Simulation summary

Task: estimate the DFT-PBEsol result for CdMnS2 (Cm, No. 8).
Answer: net magnetic moment 1.2 μB per atom